[PBEsol] Pd2Ni2SnGe (C2/m, no. 12) (remark: without LO-TO splitting): highest zone-center phonon frequency = 281 cm-1
[SevenNet-0+D3(BJ) (machine-learned potential)] MgHg2Pb2Te5 (Imm2, no. 44) (remark: without LO-TO splitting): highest zone-center phonon frequency = 242 cm-1
[PET-MAD-S 1.6 (machine-learned potential)] BeCdHgSe3 (Cm, no. 8) (remark: without LO-TO splitting): highest zone-center phonon frequency = 487 cm-1
[PET-MAD-S 1.6 (machine-learned potential)] La2Pt4InCd3 (P-4m2) (remark: without LO-TO splitting): highest zone-center phonon frequency = 214 cm-1
[PET-OMat-S (machine-learned potential)] TaNiPd (Pmmn, no. 59) (remark: without LO-TO splitting): highest zone-center phonon frequency = 247 cm-1
[r2SCAN] HfCr3C2N2 (R-3m, no. 166) (remark: not the ground state; doubtful; without LO-TO splitting): highest zone-center phonon frequency = 668 cm-1
[PBEsol] CoPtAg2Al4 (P4mm, no. 99) (remark: without LO-TO splitting): highest zone-center phonon frequency = 375 cm-1
[HSE06] VW7 (P4/mmm, no. 123) (remark: without LO-TO splitting): highest zone-center phonon frequency = 300 cm-1
[SevenNet-l3i5 (machine-learned potential)] Ta2Ni7 (C2/m) (remark: without LO-TO splitting): highest zone-center phonon frequency = 389 cm-1
[PBEsol] FePd7 (Fm-3m, no. 225) (remark: without LO-TO splitting): highest zone-center phonon frequency = 246 cm-1
[PBEsol] Ti2FeNi9 (P4/mmm, no. 123) (remark: without LO-TO splitting): highest zone-center phonon frequency = 300 cm-1
[PBEsol] BaSb2O6 (P-31m), on the lattice of PbSb2O6 (remark: without LO-TO splitting): highest zone-center phonon frequency = 675 cm-1